Crystal & Space group & Method & Remark & Result \\
\hline
cesium zinc bismuth fluoride CsZnBiF$_{6}$ & P312 & r²SCAN & doubtful: two programs disagree under PBEsol & direction-averaged hole mass m$_{h}$ (harmonic mean) 6.072 m_0 \\
Au$_{3}$TaSSe$_{3}$ & R3m & GGA-PBEsol & - & direction-averaged hole mass m$_{h}$ (harmonic mean) 0.421 m_0; Voigt–Reuss–Hill shear modulus 18.66 GPa; Young's modulus E in the Hill approximation 47.90 GPa; C$_{11}$ 59.51 GPa; C$_{12}$ 22.51 GPa \\
sodium rubidium selenide NaRbSe & P4/nmm & rMS-RPBEl & doubtful & direction-averaged hole mass m$_{h}$ (harmonic mean) 1.876 m_0 \\
Mg-Hf-Ir-Al compound MgHfIrAl & F$\bar{4}$3m & rSCAN & - & direction-averaged hole mass m$_{h}$ (harmonic mean) 0.618 m_0 \\
In$_{3}$Al$_{3}$P$_{5}$Sb & Cm & PBEsol+D3 & - & direction-averaged hole mass m$_{h}$ (harmonic mean) 0.268 m_0 \\
Ba6SeSTe4 & C2/m & GGA-PBEsol & - & direction-averaged hole mass m$_{h}$ (harmonic mean) 0.421 m_0; Voigt–Reuss–Hill shear modulus 19.54 GPa; Young's modulus E in the Hill approximation 49.47 GPa; Poisson's ratio (Hill) 0.265; v$_{L}$ (polycrystal) 3.446 km/s \\
HgAlSbTe & R3m & r²SCAN & - & direction-averaged hole mass m$_{h}$ (harmonic mean) 0.118 m_0 \\
scandium lutetium aluminum oxide Sc$_{2}$LuAlO$_{6}$ & R$\bar{3}$ & r²SCAN & doubtful & direction-averaged hole mass m$_{h}$ (harmonic mean) 1.350 m_0 \\
Al$_{2}$SeSI$_{2}$ & P$\bar{1}$ & rVV10 & doubtful: it relaxed to a cell whose proportions differ from the given one's by over 8% & direction-averaged hole mass m$_{h}$ (harmonic mean) 0.803 m_0; Voigt–Reuss–Hill shear modulus 8.08 GPa; Young's modulus E in the Hill approximation 21.00 GPa; Poisson's ratio (Hill) 0.299 \\
barium strontium calcium selenide BaSr$_{2}$CaSe$_{4}$ & P2/m & GGA-PBEsol & - & direction-averaged hole mass m$_{h}$ (harmonic mean) 0.466 m_0; Voigt–Reuss–Hill shear modulus 27.79 GPa; Young's modulus E in the Hill approximation 69.20 GPa; Poisson's ratio (Hill) 0.245; v$_{L}$ (polycrystal) 4.222 km/s \\
Cu$_{2}$InAlTe$_{2}$Se$_{2}$ & P1 & r²SCAN & - & direction-averaged hole mass m$_{h}$ (harmonic mean) 0.275 m_0 \\
Ge$_{6}$SiO$_{8}$ & F$\bar{4}$3m & GGA-PBEsol & doubtful & direction-averaged hole mass m$_{h}$ (harmonic mean) 3.937 m_0 \\
sodium copper sulfide NaCuS & P6$_{3}$/mmc & LDA & - & direction-averaged hole mass m$_{h}$ (harmonic mean) 0.201 m_0; Voigt–Reuss–Hill shear modulus 30.08 GPa; Young's modulus E in the Hill approximation 76.94 GPa; C$_{11}$ 166.1 GPa; C$_{12}$ 80.00 GPa \\
lead tin bromide Pb$_{2}$SnBr$_{6}$ & R$\bar{3}$m & r²SCAN+rVV10 & - & direction-averaged hole mass m$_{h}$ (harmonic mean) 2.142 m_0 \\
cesium gold chloride Cs$_{2}$AuCl & R3m & GGA-PBEsol & doubtful & direction-averaged hole mass m$_{h}$ (harmonic mean) 4.971 m_0 \\
SrCa2MgO4 & Cmmm & r²SCAN & - & direction-averaged hole mass m$_{h}$ (harmonic mean) 0.912 m_0; highest Γ-point phonon frequency of the simulation cell 498.4 cm^-1 \\